formula  case  theory  remark  log10 of the reaction probability per collision from the gas (300 °C, if the layer doesn't block it)
reaction Ru(cod)(CO)3* → Ru(CO)3* + cod* on Ru(0001) precovered with 7.5 NH per nm²  1.59 nm² cell, cod: 1,5-cyclooctadiene  harmonic transition-state theory on r2SCAN+rVV10//rev-vdW-DF2  the same calculation in rev-vdW-DF2 missed its lab check on clean surfaces' barriers; the layer has a lower arrangement that the search missed; only an estimate, as no saddle converged; may be too fast, as any rise to the separated fragments isn't counted  0.0
HCOOH* → COOH* + H* on Rh(111) with 1.3 hfac ligands per nm² preadsorbed  1.57 nm² cell, hfac: hexafluoroacetylacetonate  harmonic transition-state theory on r2SCAN+rVV10//rev-vdW-DF2  the same calculation in rev-vdW-DF2 missed its lab check on clean surfaces' barriers; any barrier to entering the layer is left out; the slab's lower magnetic state isn't used  0.0
HCOOH(a) → HCO(a) + OH(a) on iodine-precovered molybdenum (110) at 5.3 I nm⁻²  lateral cell area: 1.12 nm²  harmonic transition-state theory on optB88-vdW//rev-vdW-DF2  the same calculation in rev-vdW-DF2 missed its lab check on clean surfaces' barriers; the layer rearranges into a higher form than its reference, and a lower one may exist; any barrier to entering the layer is left out  -0.2
reaction Ir(MeCp)(chd)* → Ir(chd)* + (MeCp)* on Ir(211) precovered with 5.5 H per nm²  1.82 nm² cell, chd: 1,3-cyclohexadiene  harmonic transition-state theory on r2SCAN+rVV10//rev-vdW-DF2  the same calculation in rev-vdW-DF2 missed its lab check on clean surfaces' barriers; may be too fast, as any rise to the separated fragments isn't counted  0.0